Computed values

At the DFT-LDA level, Sr-site-substituted SrHfO<sub>3</sub> in the perovskite structure (1 Zn per 8 f.u.) (unstressed, Pm symmetry, axes ordered a ≤ b ≤ c (pseudocubic)) (remark: not checked against measurements; includes local shifts around the defects) shows an average polar displacement of Hf along a of 0.022 Å, an average Hf polar off-centering along b of 0.000 Å, an average Hf polar off-centering along c of 0.051 Å and an ionic polarization calculated from formal charges of 14.0 μC/cm2.